With r2SCAN meta-GGA, we obtain for rhombohedral TiTa₃V₂N₆ (space group R32, rhombohedral) (using the TiTa₃Nb₂N₆ cell parameters) an electronic density of states near the Fermi level (within about 0.4 eV) of 0.366 states/eV per atom.
Calculations on Th2SiGeSe2 (space group Immm) with TPSS yield an electronic density of states near the Fermi level (within about 0.4 eV) of 0.218 states/eV per atom.
Calculations on rhombohedral W₂NiAl₃ (space group R3̄m, rhombohedral) with MS1 yield an electronic density of states near the Fermi level (within about 0.4 eV) of 0.361 states/eV per atom.
Calculations on hexagonal Mo₃AsP₂ (space group P6̄2c, hexagonal) with r2SCAN meta-GGA yield an electronic density of states near the Fermi level (within about 0.4 eV) of 0.406 states/eV per atom, a max. Γ phonon freq. (computed cell) of 415.6 cm-1 and a ΔH_mix relative to MoP (P6̄m2) and MoAs (P6̄m2) of 19.72 meV/atom.
Calculations on Ti8Mo2NiPt (space group I4/mmm) (-1.5% biaxial strain in the (100) plane) with HSE06 hybrid DFT yield an electronic density of states near the Fermi level (within about 0.4 eV) of 0.966 states/eV per atom, a strain energy E_s of 4.722 meV/atom and an avg. in-plane stress (+ = tension) of -2.772 GPa.
Calculations on hexagonal Co₆ZnGaPb₄ (space group P6/mmm, hexagonal) with DFT (PBEsol) yield an electronic density of states near the Fermi level (within about 0.4 eV) of 1.156 states/eV per atom, a degree of spin polarisation around E_F of -52.04 %, an arithmetic mean of the Voigt and Reuss shear moduli of 27.24 GPa, a Hill-averaged Young's modulus of 75.96 GPa, an elastic modulus C11 of 158.0 GPa and an elastic modulus C12 of 141.2 GPa.
With r2SCAN meta-GGA, we obtain for tetragonal ZrTa₃Cr₈ (space group P4̄m2, tetragonal) an electronic density of states near the Fermi level (within about 0.4 eV) of 0.807 states/eV per atom.
With r2SCAN meta-GGA, we obtain for Fe3Ni3SbAs2 (space group P-62m) (remark: not the ground state) an electronic density of states near the Fermi level (within about 0.4 eV) of 0.581 states/eV per atom, a degree of spin polarisation around E_F of -26.89 %, a max. Γ phonon freq. (computed cell) of 289.9 cm-1 and a largest on-site spin moment of 2.955 μ_B.
With HSE06 hybrid DFT, we obtain for TaNb2Al9 (space group Fmmm) an electronic density of states near the Fermi level (within about 0.4 eV) of 0.118 states/eV per atom.
Calculations on tetragonal Zr₂CP (space group P4/mmm, tetragonal) with DFT (PBEsol) yield an electronic density of states near the Fermi level (within about 0.4 eV) of 0.323 states/eV per atom, an arithmetic mean of the Voigt and Reuss shear moduli of 119.5 GPa, a Hill-averaged Young's modulus of 293.2 GPa, a max. Γ phonon freq. (computed cell) of 452.0 cm-1, a ΔH_mix relative to ZrC (Fm3̄m) and ZrP (Fm3̄m) of 253.4 meV/atom and a ν_VRH of 0.227.
With PBEsol+SOC, we obtain for monoclinic MgRuO₄F (space group C2/m, monoclinic) an electronic density of states near the Fermi level (within about 0.4 eV) of 0.504 states/eV per atom, a largest on-site spin moment of 0.486 μ_B and a magnitude of the largest atomic orbital magnetic moment of 0.031 μ_B.
With r2SCAN meta-GGA, we obtain for HfV2In4 (space group I4/mmm) an electronic density of states near the Fermi level (within about 0.4 eV) of 0.600 states/eV per atom.
With HSE06 hybrid DFT, we obtain for tetragonal Hf₂N (dihafnium nitride) (space group P4₂/mnm, tetragonal) an electronic density of states near the Fermi level (within about 0.4 eV) of 0.320 states/eV per atom and a max. Γ phonon freq. (computed cell) of 568.8 cm-1.
With DFT (PBEsol), we obtain for FeCN2 (space group R-3m) (on the lattice of MnCN2) an electronic density of states near the Fermi level (within about 0.4 eV) of 0.578 states/eV per atom, a max. Γ phonon freq. (computed cell) of 1982 cm-1 and a largest on-site spin moment of 3.348 μ_B.
With r2SCAN+rVV10, we obtain for monoclinic CaGe₂As₂ (space group C2/m, monoclinic) an electronic density of states near the Fermi level (within about 0.4 eV) of 0.081 states/eV per atom and a max. Γ phonon freq. (computed cell) of 230.8 cm-1.
With DFT-LDA, we obtain for orthorhombic Cd₂SnS₃ (space group Immm, orthorhombic) an electronic density of states near the Fermi level (within about 0.4 eV) of 0.134 states/eV per atom.